DFT results

With r²SCAN+rVV10, we obtain for MgTiTe (P3m1) a heat of formation of -0.55 eV atom⁻¹.

Calculations on V2RuSi6 (Fddd) with r²SCAN yield a modulus of rigidity (G) of 164 GPa and an E of 387 GPa.

With r²SCAN, we obtain for Co7Ge (C2/m) an average volume per atom of 11.2 Å^3/atom.

With r²SCAN, we obtain for Li2SrIn2Ge2 (R-3m) an average volume per atom of 22.1 Å^3/atom.

With r²SCAN, we obtain for Al2B5 (Pmmm) (spin polarisation off) a calculated bandgap of 0.00 eV.

With r²SCAN+U, we obtain for KCu2FeV2O9 (Cmcm) an incompressibility of 44 GPa.

With r²SCAN, we obtain for W4Fe2Ge (Cmmm) an average volume per atom of 14.7 Å^3/atom.

Calculations on KYGe2 (Cmcm) (spin polarisation off) with r²SCAN yield an average volume per atom of 27.6 Å^3/atom.

With r²SCAN, we obtain for Ti3Ga2 (I4/mmm) an incompressibility of 121 GPa.

Calculations on ErH2(BH4) (P-1) with HSE06+D3 yield a heat of formation of -0.41 eV atom⁻¹.

Calculations on Lu2Mn3Ru (P63/mmc) with r²SCAN yield a density ρ of 9.66 g cm⁻³, an energy above the convex hull of competing phases of -10 meV/atom, a cohesion energy of 4.37 eV atom⁻¹ and an electronic DOS g(E_F) of 0.94 per eV per atom.

Calculations on cubic boracite Mg3B7O13Cl with HSE06 yield a calculated direct band gap of 7.98 eV.

Calculations on a NbWFe4(21-30) slab (P63mc) with PBEsol yield a specific surface energy of 3.40 J m⁻².

With r²SCAN+rVV10, we obtain for SnGeSiS6 (P1) an average volume per atom of 23.1 Å^3/atom.

With r²SCAN+rVV10, we obtain for a CaAuAs(10-13) slab (P63/mmc) a work function of 3.11 eV.

With r²SCAN, we obtain for W3Ge2 (C2/m) a density ρ of 15.00 g cm⁻³, an energy above the convex hull of competing phases of 113 meV/atom, a cohesion energy of 6.22 eV atom⁻¹ and an electronic DOS g(E_F) of 0.32 per eV per atom.

With r²SCAN, we obtain for Ti3TaFe2Ru6Ge4 (R-3m) an average volume per atom of 13.7 Å^3/atom.

With r²SCAN+U, we obtain for NaFeCr2O8 (C2/m) a density ρ of 3.22 g cm⁻³ and an energy above the convex hull of competing phases of -24 meV/atom.

With r²SCAN+rVV10, we obtain for InAlNbTe5 (P-1) a heat of formation of -0.33 eV atom⁻¹.

With r²SCAN, we obtain for Sc4MoN4 (P4/nmm) a heat of formation of -1.90 eV atom⁻¹.

Calculations on TaFe2C (I4/mmm) with r²SCAN yield a heat of formation of -0.23 eV atom⁻¹.

Calculations on NaInSnSb (R-3m) with r²SCAN+rVV10 yield a net spin moment of 0.00 μB/atom.

Calculations on CoPd5Ge3 (R3m) with r²SCAN yield a net spin moment of 0.15 μB/atom.

With r²SCAN, we obtain for Mo2O3 (R-3c) a density ρ of 7.62 g cm⁻³, a cohesion energy of 5.83 eV atom⁻¹ and an electronic DOS g(E_F) of 0.125 per eV per atom.